DFT results

Formula & Symmetry & System & Method & Remark & Result \\
\hline
cubic Rh & Fm3̄m & (111) cleavage with H occupying interstitial sites on the fracture plane, 4.0 H atoms/nm² (1 per 4 primitive surface cells), charge-neutral supercell, cleaved between atomic layers 2.19 Å apart & r²SCAN+rVV10 on r²SCAN geometries & not checked against measurements & relaxed work of separation (both faces together) 4.76 J/m² \\
orthorhombic InLi₂ & Cmcm & geometry optimized at the r²SCAN level, axis convention c < a < b & DFT-r2SCAN & - & mean Fermi velocity 9.47 ×10⁵ m/s \\
gas-phase reaction SiF3(Me-amd) → SiF3 + Me-amd & - & Me-amd: N,N'-dimethylacetamidinato & a collision-limit estimate on ωB97M(2)//PBE0-D3(BJ) & not checked against measurements & log10 of an upper bound on the high-pressure rate constant in s⁻¹ (200 °C) -31.1; log10 of an upper bound on the high-pressure rate constant in s⁻¹ (300 °C) -22.2; log10 of an upper bound on the high-pressure rate constant in s⁻¹ (400 °C) -15.9 \\
amorphous indium-zinc oxide (1:2 In:Zn) & - & H atom (neighbours Zn at 1.74 Å (which has 4 O), Zn at 1.79 Å (4 O), In at 2.30 Å (6 O); nearest O at 2.24 and 2.36 Å) with the most spin in its sphere at interstitial H (charge 0; as H on metal; nearest metals Zn at 1.7 Å, Zn at 1.8 Å, In at 2.3 Å, In at 2.7 Å and Zn at 3.5 Å) & HSE06 on r²SCAN geometries & a learned potential made the glass; this form is never the stable one in HSE06 & net s spin on the atom (in its PAW sphere) 0.228 electrons \\
Ni_5 cluster on the bare (0001) surface of θ-TaN with Ta as the outermost layer & - & most stable configuration found, no reaction with the surface & RPBE & the same calculation in r2SCAN+rVV10 missed its lab check & binding energy per atom against isolated adatoms (positive if bound) 0.01 eV; energy to detach one atom as an isolated adatom 0.14 eV; energy per atom relative to the bulk metal -0.44 eV; binding energy per atom against free atoms (positive if bound) 4.57 eV; energy to split into adsorbed clusters of 3 and 2 atoms 0.13 eV \\
clean anatase-TiO₂(001) slab & - & surface Ti atom (bonded to 5 O; 0.6 Å below the surface's top heavy atom; one of 9 alike) & r²SCAN on r²SCAN+rVV10 geometries & the real surface's full reconstruction is left out; less sure, as electrons probably drifted into a level that the hole pulls down & Bader charge of Ti (with the core hole, counting its charge) 2.07 e \\
clean ruthenium (0001) surface & - & ordered monolayer of the thiol C11H24S (R-SH → RS* + ½ H2, R = undecyl) & BEEF-vdW on rev-vdW-DF2 geometries & not checked against measurements; a small difference, which magnifies errors & reaction energy per added molecule (on going from 3.97 to 4.54 per nm², negative if favourable) -1.7 eV; reaction energy per added molecule (on going from 4.54 to 5.29 per nm², negative if favourable) -3.7 eV \\
pair of neutral B and Fe atoms in vacuum & - & interaction energy as a fraction of the bare internuclear repulsion, lowest state identified & scalar-relativistic r²SCAN & not checked against measurements & screening function (0.1 Å apart) 0.499; screening function (0.125 Å apart) 0.436; screening function (0.15 Å apart) 0.383; screening function (0.2 Å apart) 0.295; screening function (0.25 Å apart) 0.227; screening function (0.3 Å apart) 0.177 \\
Ge–Si bond oxidation in GeH(SiH₃)F-SiH₃ (SiGe model cluster) by aqueous HO₂⁻ & - & 3 additional explicit water molecules, 1 M etchant, stepwise oxidation & ωB97M-V/SMD//B3LYP-D4 & this method missed its lab check & Gibbs energy of the reactant complex relative to the separated reactants (25 °C) 11.0 kJ/mol; Gibbs energy of the first intermediate relative to the separated reactants (adduct, 25 °C) 14.9 kJ/mol; Gibbs energy of the second intermediate relative to the separated reactants (with the bond whole, 25 °C) 3.9 kJ/mol; Gibbs energy of the third transition state relative to the separated reactants (Ge-O forms, Ge-Si breaks, O-O breaks and H transfer, 25 °C) 22.9 kJ/mol; Gibbs energy of the product complex relative to the separated reactants (25 °C) -466.4 kJ/mol \\
gaseous Ni(allyl)⁺ & - & singlet, cation of: (allyl)nickel & B2GP-PLYP-D3(BJ)//ωB97X-D3(BJ) & - & electronic energy of the triplet relative to the singlet 0.90 eV \\
thermal ALD of Al3Ta on Al-terminated Al3Ta(110) from Ta((CH3)3CN)(N(CH3)2)3, then Al(CH3)3, then H2 & - & doses: 10 Pa for 2 s then 100 Pa for 10 s then 100 Pa for 10 s, with 5 s purges & a mean-field microkinetic model on RPBE//rev-vdW-DF2 (worse than guessing on published processes) & this model missed its lab check; growth from the precursor alone may be false; the model has no sink for the precursor's carbon, so any that stays limits growth; no growth of Al3Ta; that may be false, as this functional puts deposition too far uphill & net Al growth per cycle (100 °C) 0.00 atoms/nm²; net Ta growth per cycle (100 °C) 0.00 atoms/nm²; net Al growth per cycle (200 °C) 0.00 atoms/nm²; net Ta growth per cycle (200 °C) 0.00 atoms/nm² \\
reaction Si2* → 2 Si* on Co/Si-terminated CoSi(100) & - & - & optB88-vdW//rev-vdW-DF2 & the same calculation in rev-vdW-DF2 missed its lab check; the saddle has no imaginary mode on a rigid slab; the top lies below the separated reactants or products & activation barrier from the adsorbed reactant 0.27 eV \\
the gas-phase dissociative electron attachment e⁻ + Ti(OMe)4(OH2) → Ti(OMe)3(OH2)⁻ (as loosely held pieces) + OCH3 & - & - & B2GP-PLYP-D3(BJ)//ωB97X-D3(BJ) & not checked against measurements; a ground state's spin is unsure & thermochemical threshold energy at 0 K 4.06 eV \\
CNH2 adsorbed on Si-terminated ZrSi2(021) (axes c < a < b) & - & - & optB88-vdW//rev-vdW-DF2 & the same calculation in rev-vdW-DF2 missed its lab check & formation energy (against CH4(g), NH3(g) and H2(g)) 1.49 eV \\
pair of neutral Cl and Cr atoms in vacuum & - & lowest-energy state found, with respect to the isolated atoms & scalar-relativistic MP2 & not checked against measurements & interaction energy (1.8 Å apart) -1.882 eV \\
gas-phase abstraction Ru(CH2CHCHCH2)(PhEt) + CH3 → Ru(cyclo[C(CH2CH2)CHCHCHCHCH])(CH2CHCHCH2) + CH4 & - & PhEt: ethylbenzene & ωB97X-D3(BJ) & - & reaction entropy at 298 K and 1 bar -4.1 J/(mol K); zero-point contribution to the reaction enthalpy 0.7 kJ/mol \\